First-principles data

Formula; Case; Theory; Remark; Result
clean Ru(10-10) surface; "reaction [C6H6N]* + MoCl5 → Cl* + [C6H6N]MoCl4* at a full inhibitor layer of aniline (bound by aniline → C6H6N* + ½ H2; 3.3 per nm²), in-plane cell area 0.92 nm², pressure of the gas 10 Pa"; transition-state theory on rev-vdW-DF2//r2SCAN+rVV10; "not checked against measurements; each molecule is taken to wait as the bound ion; its electronic state is in doubt; r2SCAN+rVV10's magnetism here may be an artefact; the adsorbed precursor is ionized, so this holds only at about one per cell; with estimated vibrations"; "Arrhenius activation energy of the reaction from the adsorbed state (400 °C) 0.72 eV; log10 of the rate constant of the reaction from the adsorbed state in s⁻¹ (400 °C) 5.6; log10 of the forward rate per site in s⁻¹, ignoring the reverse reaction (400 °C) 3.8"
clean Cu(100) surface; "reaction Ru(tmm)(CO)3 → C7H5O3Ru* + H* (by C-H scission; Ru(tmm)(CO)3 = tricarbonyl(trimethylenemethane)ruthenium), in-plane cell area 1.01 nm², pressure of the gas 10 Pa"; transition-state theory on rev-vdW-DF2//r2SCAN+rVV10; this method missed its lab check on sticking probabilities; "log10 of the reverse rate constant in s⁻¹ (250 °C) 8.2; log10 of the reaction probability per collision (250 °C) -6.5"
W(110)-(2×1)-O (0.5 ML, threefold hollow sites); full inhibitor layer of aniline (bound by aniline → C6H6N* + ½ H2), 3.5 molecules per nm² in a 1.70 nm² surface cell; optB88-vdW//r2SCAN+rVV10; r2SCAN+rVV10 missed its lab check on layers' densities and losses; mean reaction energy per molecule -1.34 eV
OCH3-functionalized α-cristobalite SiO2(101) (4.9 groups nm⁻²); reaction MoCl5 → MoCl4* + Cl* (opening one of the surface's Si-O bonds), in-plane cell area 1.63 nm², pressure of the gas 10 Pa; transition-state theory on HSE06-D3(BJ)//r2SCAN+rVV10; "r2SCAN+rVV10 missed its lab check on sticking probabilities; a lower path may exist; with estimated vibrations"; log10 of the rate constant of the reaction from the adsorbed state in s⁻¹ (250 °C) -18.0
Si(110) covered by a monolayer of hydrogen (one atom bound to each uppermost Si); bis(cyclopentadienyl)ruthenium adsorbed, 1.25 nm² of surface per supercell; transition-state theory on r2SCAN+rVV10; not checked against measurements; "Arrhenius activation energy of molecular desorption (250 °C) 0.32 eV; log10 of the prefactor of molecular desorption in s⁻¹ (250 °C) 16.1; log10 of the rate constant of molecular desorption in s⁻¹ (150 °C) 12.3; log10 of the rate constant of molecular desorption in s⁻¹ (250 °C) 13.0"
amorphous Al2O3 with 7.2×10¹⁴ OH/cm²; "reaction O-H* + MoO2Cl2 → O-MoO2Cl* + HCl at a full inhibitor layer of (dimethylamino)dimethyl(octyl)silane (bound by SiMe2(nOct)(NMe2) + H* → SiC10H23* + C2H7N; 2.7 per nm²), 1.11 nm² of surface per supercell"; HSE06-D3(BJ)//r2SCAN+rVV10; "not checked against measurements; one patch of a glass that a learned potential made; the slab has a lower form"; reaction energy (from the separated reactants to the separated products) -0.09 eV
Si0.5Ge0.5(100)-(2×1) slab with one H adsorbed on each atom of the surface dimers; reaction Ge-H* + SiH3Cl → Ge-SiH3* + HCl, in-plane cell area 1.22 nm², pressure of the gas 10 Pa; transition-state theory on ωB97M-V//r2SCAN+rVV10; "r2SCAN+rVV10 missed its lab check on sticking probabilities; one random arrangement of the alloy; with estimated vibrations"; "log10 of the net rate per site in s⁻¹, ignoring competing reactions (150 °C) -17.5; log10 of the net rate per site in s⁻¹, ignoring competing reactions (250 °C) -13.8; log10 of the net rate per site in s⁻¹, ignoring competing reactions (350 °C) -11.3; log10 of the net rate per site in s⁻¹, ignoring competing reactions (450 °C) -9.4"
amorphous HfO2 with 6.7×10¹⁴ OH/cm²; "reaction [C6H6N]* + InMe3 → Me* + [C6H6N]InMe2 (InMe3 = trimethylindium) at a full inhibitor layer of aniline (bound by aniline + OH* → C6H6N* + H2O; 4.2 per nm²), less one molecule per cell,, in-plane cell area 1.19 nm², pressure of the gas 10 Pa"; transition-state theory on optB88-vdW//r2SCAN+rVV10; "not checked against measurements; from a constrained structure, not a true saddle; one patch of a glass that a learned potential made; the products lie above the transition state; with estimated vibrations"; "log10 of the net rate per site in s⁻¹, ignoring competing reactions (150 °C) -8.2; log10 of the net rate per site in s⁻¹, ignoring competing reactions (250 °C) -5.7; log10 of the net rate per site in s⁻¹, ignoring competing reactions (350 °C) -4.4"
hydroxylated rutile SnO2(110) carrying 4.7 terminal OH per nm² and 4.7 bridging OH per nm²; reaction O-H* + MoO2Cl2 → O-MoO2Cl* + HCl, 1.29 nm² of surface per supercell; r2SCAN+rVV10; "this method missed its lab check on barriers; sensitive to the slab's thickness"; "activation barrier (from the adsorbed state) 0.72 eV; transition-state energy (relative to the separated reactants) -0.32 eV"
distorted bare cubic TaN(100) surface; "reaction Mo(PhEt)2 → C16H19Mo* + H* (by C-H scission, on the surface's metal atoms; Mo(PhEt)2 = bis(ethylbenzene)molybdenum), 1.54 nm² of surface per supercell"; RPBE//r2SCAN+rVV10; "r2SCAN+rVV10 missed its lab check on barriers; a higher saddle may lie on the way; a structure isn't fully relaxed; its electronic state is in doubt; the adsorbed molecule has a nearly broken bond; the ideal slab's distortion is peculiar to this cell"; activation barrier (from the adsorbed state) 0.65 eV
bare Mo(110) versus 4H-SiC(0001), with one H on each top Si atom; initial uptake of MoF6 with no inhibitor, p_precursor = 10 Pa; transition-state theory on r2SCAN+rVV10 (no better than guessing on published processes); "this method missed its lab check on sticking probabilities; first steps on ideal surfaces, not a film's selectivity; the limits are for a further step that takes 1 s or no time; this approach missed its lab check on selectivity; uptake on Mo(110) may be too high"; "lower limit of log10 of the uptake rate on Mo(110) over that on H-terminated SiC (250 °C) 15.0; lower limit of log10 of the uptake rate on Mo(110) over that on H-terminated SiC (400 °C) 12.5; lower limit of log10 of the uptake rate on Mo(110) over that on H-terminated SiC (550 °C) 10.8; upper limit of log10 of the uptake rate on Mo(110) over that on H-terminated SiC (250 °C) 25.9; upper limit of log10 of the uptake rate on Mo(110) over that on H-terminated SiC (400 °C) 21.0; upper limit of log10 of the uptake rate on Mo(110) over that on H-terminated SiC (550 °C) 17.8"
clean Pt(111) surface; "reaction Ru(tmm)(CO)3 → C7H5O3Ru* + H* (by C-H scission; Ru(tmm)(CO)3 = tricarbonyl(trimethylenemethane)ruthenium) at a full inhibitor layer of butanal (bound by butanal → C4H7O* + ½ H2; 5.4 per nm²), 1.67 nm² of surface per supercell"; r2SCAN+rVV10; "not checked against measurements; the inhibitors move aside, over an unknown barrier; the reference layer relaxed to a lower form"; reaction energy (from the separated reactants to the adsorbed products) 1.96 eV
amorphous InGaZnO4 with 6.9×10¹⁴ OH/cm²; reaction O-H* + Hf(OtBu)4 → O-Hf(OtBu)3* + tBuOH (Hf(OtBu)4 = tetrakis(tert-butoxo)hafnium), in-plane cell area 2.33 nm², pressure of the gas 10 Pa; transition-state theory on rev-vdW-DF2//r2SCAN+rVV10; "this method missed its lab check on sticking probabilities; includes a rearrangement of the surface; one patch of a glass that a learned potential made; the adsorbed molecule has a nearly broken bond; the slab has a lower form"; "Arrhenius activation energy of the reaction from the adsorbed state (250 °C) 0.12 eV; log10 of the rate constant of the reaction from the adsorbed state in s⁻¹ (250 °C) 10.6"
bare TiN(100); "reaction [C4H9S]* + MoO2Br2 → Br* + [C4H9S]MoO2Br* at a full inhibitor layer of butanethiol (bound by BuSH → C4H9S* + ½ H2; 5.6 per nm²), less one molecule per cell,, 1.78 nm² cell, gas at 10 Pa"; transition-state theory on rev-vdW-DF2//r2SCAN+rVV10; "not checked against measurements; a higher saddle may lie on the way; from a constrained structure, not a true saddle; in the adsorbed product the ligand only bridges to the surface; its electronic state is in doubt; other bonds change too; the product can fall back, so it assumes a further step that takes 1 s; the reference layer relaxed to a lower form; the top is only an upper limit; the top may be a constrained point on the way into the layer; the top of the way in, as none of the reaction's own was located; with estimated vibrations"; "log10 of the net rate per site in s⁻¹, ignoring competing reactions (250 °C) -5.5; log10 of the net rate per site in s⁻¹, ignoring competing reactions (400 °C) -4.7"
bare CoSi2(111), ending in a Si-Co-Si trilayer; "reaction MoCl5 → MoCl4* + Cl* at a full inhibitor layer of butanethiol (bound by BuSH → C4H9S* + H*; 3.6 per nm²), 1.10 nm² cell, gas at 10 Pa"; transition-state theory on r2SCAN+rVV10; "not checked against measurements; a product has no bond to the surface, and might desorb; each molecule is taken to wait as the bound ion; from a constrained structure, not a true saddle; with estimated vibrations"; log10 of the reverse rate constant in s⁻¹ (400 °C) 11.1
a-WO3 with 4.1 OH/nm² (W native oxide model); "reaction Mo(cht)(CO)3 → C10H7MoO3* + H* (by C-H scission; Mo(cht)(CO)3 = tricarbonyl(cycloheptatriene)molybdenum), 1.46 nm² of surface per supercell"; r2SCAN+rVV10; "an unconfirmed saddle; one patch of a glass that a learned potential made"; lower bound on the transition state's imaginary frequency 1252 cm-1
bare C54-phase TiSi2(001); "reaction Ru(PhEt)(Et-chd) → C16H21Ru* + H* (by C-H scission, with further changes of bonds; Ru(PhEt)(Et-chd) = (1-ethyl-1,4-cyclohexadiene)(ethylbenzene)ruthenium), in-plane cell area 1.57 nm², pressure of the gas 10 Pa"; transition-state theory on r2SCAN+rVV10; "this method missed its lab check on sticking probabilities; a lower path may exist; crowded by its periodic images; other bonds change too; the adsorbed molecule has a nearly broken bond; the slab has a lower form"; "Arrhenius activation energy of the reaction from the adsorbed state (250 °C) 0.63 eV; log10 of the prefactor of the reaction from the adsorbed state in s⁻¹ (250 °C) 12.0; log10 of the rate constant of the reaction from the adsorbed state in s⁻¹ (250 °C) 5.9"
amorphous Si3N4 with 4.3 NH2 and 4.3 NH per nm²; "H2O adsorbed on a full inhibitor layer of 2,2,6,6-tetramethyl-3,5-heptanedione (enol) (bound by Hthd + NH2* → C11H19O2* + NH3; 1.7 per nm²), 1.16 nm² cell"; HSE06-D3(BJ)//r2SCAN+rVV10; "r2SCAN+rVV10 missed its lab check on layers' densities and losses; one patch of a glass that a learned potential made; the slab has a lower form"; molecular adsorption energy (negative if bound) -0.28 eV
disordered RuO2 layer on Ru(0001), with 3.8 OH per nm² (a model of ruthenium's native oxide); "reaction C3H9Si* + H2O → C3H10OSi + H* at a full inhibitor layer of (dimethylamino)trimethylsilane (bound by SiMe3(NMe2) + H* → SiC3H9* + C2H7N; 2.5 per nm²), 1.57 nm² cell, gas at 10 Pa"; transition-state theory on optB88-vdW//r2SCAN+rVV10; "r2SCAN+rVV10 missed its lab check on layers' densities and losses; a higher saddle may lie on the way; a lower path may exist; its electronic state is in doubt; one patch of a glass that a learned potential made; with estimated vibrations"; log10 of the rate constant of the reaction from the adsorbed state in s⁻¹ (250 °C) -5.1
clean Co(0001) surface; reaction Ru(acac)2(CO)2 → Ru(acac)(CO)2* + acac* (Ru(acac)2(CO)2 = bis(acetylacetonato)dicarbonylruthenium), 1.47 nm² of surface per supercell; RPBE//r2SCAN+rVV10; not checked against measurements; reaction energy (from the separated reactants to the adsorbed products, with the surface annealed) 1.02 eV
pristine Co(0001) compared to a-SiO2 with a surface OH density of 4.1 per nm²; initial uptake of dicobalt hexacarbonyl tert-butylacetylene with no inhibitor, p_precursor = 10 Pa; transition-state theory on optB88-vdW//r2SCAN+rVV10 (no better than guessing on published processes); "r2SCAN+rVV10 missed its lab check on sticking probabilities; first steps on ideal surfaces, not a film's selectivity; one patch of a glass that a learned potential made; the slab has a lower form; this approach missed its lab check on selectivity; uptake on Co(0001) may be too high; uptake on SiO2 is rough"; "log10 of the uptake rate on Co(0001) over that on SiO2 (150 °C) 8.5; log10 of the uptake rate on Co(0001) over that on SiO2 (250 °C) 7.7; log10 of the uptake rate on Co(0001) over that on SiO2 (350 °C) 7.2"
clean Mo(110) surface; "reaction [O]* + Mo(cht)(CO)3 → [O]Mo(cht)(CO)2* + CO (Mo(cht)(CO)3 = tricarbonyl(cycloheptatriene)molybdenum) at a full inhibitor layer of acetic acid (bound by AcOH → C2H3O* + O* + ½ H2; 3.9 per nm²), 1.54 nm² of surface per supercell"; optB88-vdW//r2SCAN+rVV10; not checked against measurements; reaction energy (from the separated reactants to the separated products) 0.81 eV
amorphous MoO3 with 4.1 OH/nm² (model of the native oxide on Mo); "bis(ethylcyclopentadienyl)ruthenium adsorbed on a full inhibitor layer of aniline (bound by aniline + OH* → C6H6N* + H2O; 2.7 per nm²), in-plane cell area 1.46 nm², pressure of the gas 10 Pa"; transition-state theory on rev-vdW-DF2//r2SCAN+rVV10; "not checked against measurements; one patch of a glass that a learned potential made; with estimated vibrations"; log10 of the equilibrium fractional coverage by the intact molecule, ignoring reactions (250 °C) -7.3
product state of O-H* + MoOF4 → O-MoOF3* + HF on hydroxylated monoclinic ZrO2(-111) (4.5 bridging OH nm⁻²); reaction MoOF3* + H2 → MoHOF2* + HF, in-plane cell area 1.33 nm², pressure of the gas 10 Pa; transition-state theory on rev-vdW-DF2//r2SCAN+rVV10; "not checked against measurements; the saddle may be that of another motion"; "log10 of the reverse rate constant in s⁻¹ (250 °C) 11.2; log10 of the reaction probability per collision (250 °C) -14.6"
(0001) face of 4H-SiC with a single OH on every outermost silicon; reaction O-H* + Ru(dmbd)(CO)3 → O-Ru(CO)3(dmbd·H)* (Ru(dmbd)(CO)3 = tricarbonyl(2,3-dimethylbutadiene)ruthenium), 0.98 nm² of surface per supercell; r2SCAN+rVV10; "this method missed its lab check on barriers; on the hexagonally stacked one of this polytype's two terraces"; "activation barrier (from the adsorbed state) 2.07 eV; transition-state energy (relative to the separated reactants) 1.44 eV"
bare (010) surface plane of NiSi (Pnma indexing, shortest cell edge along b); "reaction [C4H9S]* + Hf(NMe2)4 → NMe2* + [C4H9S]Hf(NMe2)3 (Hf(NMe2)4 = tetrakis(dimethylamido)hafnium) at a full inhibitor layer of butanethiol (bound by BuSH → C4H9S* + H*; 4.4 per nm²), 1.13 nm² of surface per supercell"; optB88-vdW//r2SCAN+rVV10; "not checked against measurements; crowded by its periodic images; from a constrained structure, not a true saddle; the slab has a lower form"; activation barrier (from the adsorbed state) 4.35 eV